Simulation summary

At the r2SCAN+U+rVV10 level, RbWCl6 (C2/c) shows a volume of 26.3 Å³/atom.

At the r2SCAN meta-GGA level, Y3P2S (P-3m1) shows a volume of 22.4 Å³/atom.

According to r2SCAN meta-GGA, KBa2Al2F11 (I4/mmm) has a volume of 15.5 Å³/atom.

According to r2SCAN meta-GGA, YSc5Zn6 (Immm) has a volume of 19.2 Å³/atom.

At the r2SCAN meta-GGA level, Y2MnPt4Ga3 (P-4m2) shows a volume of 18.3 Å³/atom.

At the r2SCAN+U level, ZnCoPuO6 (P-31c) shows a volume of 10.9 Å³/atom.

At the r2SCAN+rVV10 level, K2Ge3Br8 (C2/m) shows a volume of 33.2 Å³/atom.

At the r2SCAN meta-GGA level, HfZrAu2Ga2 (P-6m2) shows a volume of 18.3 Å³/atom.

According to r2SCAN+rVV10, Rb2BiScTe4 (P2/m) has a volume of 36.0 Å³/atom.

At the r2SCAN meta-GGA level, Ni3Rh2Pt3 (Immm) shows a volume of 13.4 Å³/atom.

According to r2SCAN+U, Na3Cr2MoO6 (C2/m) has a volume of 10.7 Å³/atom.

According to r2SCAN+rVV10, Sr5SnS6 (C2/m) has a volume of 26.9 Å³/atom.

At the r2SCAN+rVV10 level, RbKTl2Br4 (P2/m) shows a volume of 36.9 Å³/atom.

According to r2SCAN meta-GGA, PuWN3 (Ama2) has a volume of 15.2 Å³/atom.

According to r2SCAN meta-GGA, Fe4P3 (C2/m) has a volume of 11.7 Å³/atom.

At the r2SCAN meta-GGA level, K2AgInF6 (R-3) shows a volume of 16.7 Å³/atom.